DFT results

Q: What does transition-state theory on HSE06-D3(BJ)//r2SCAN+rVV10 give for the reaction Si-H* + ZrCl4 → Si-ZrCl3* + HCl (ligand exchange on a hydrogen-ended surface) on Si0.5Ge0.5(100)(2×1)-H with all dimer atoms singly H-terminated (periodic surface cell, 1.22 nm²) (remark: not checked against measurements; one random arrangement of the alloy; the products lie above the transition state)?
A: The log10 of the rate constant of crossing the barrier in s⁻¹ (from the adsorbed state, 300 °C) is -0.1 and the log10 of the rate constant of crossing the barrier in s⁻¹ (from the adsorbed state, 400 °C) is 1.9.

Task: estimate the transition-state theory on HSE06-D3(BJ)//r2SCAN+rVV10 with a ωB97M-V cluster correction result for the etch step (*Si)SiCl3 → *SiCl + SiCl2(g) (SiCl2 leaving; once the site has reacted with 2 HCl) on Si(111) covered by 1 ML H (one per top Si atom) (1.15 nm^2 surface supercell) (remark: r2SCAN+rVV10 missed its lab check on barriers).
Answer: log10 of the rate constant of crossing the barrier in s⁻¹ (25 °C) -18.8, log10 of the rate constant of crossing the barrier in s⁻¹ (250 °C) -5.0 and log10 of the rate constant of crossing the barrier in s⁻¹ (600 °C) 2.3

Task: estimate the transition-state theory on r2SCAN+rVV10 result for the reaction O-H* + SiH3(NiPr2) → O-SiH3* + HNiPr2 (first ligand exchange) on α-cristobalite SiO2(101) surface with a single-silanol density of 4.9 nm⁻² (periodic surface cell, 1.63 nm²) (remark: this method missed its lab check on barriers).
Answer: log10 of the rate constant of crossing the barrier in s⁻¹ (from the adsorbed state, 100 °C) 6.7, log10 of the rate constant of crossing the barrier in s⁻¹ (from the adsorbed state, 200 °C) 7.8, log10 of the rate constant of crossing the barrier in s⁻¹ (from the adsorbed state, 300 °C) 8.6 and log10 of the rate constant of crossing the barrier in s⁻¹ (from the adsorbed state, 400 °C) 9.1